When the Au$_\text{Si}$-O$_\text{i}$ associate in diamond cubic Si (charge -1, Cs symmetry, atom: the defect's O, with 2 Si as neighbours) is calculated with DFT-r2SCAN, the bond angle θ(Si-O-Si) is 167 °.
When O on N's site next to interstitial O in β-Si3N4 (P63/m) (charge 0, Cs symmetry, atom: the defect's O with the longer distance to its nearest Si, with 2 Si as neighbours) is calculated with DFT-r2SCAN, the bond angle θ(Si-O-Si) is 130 °.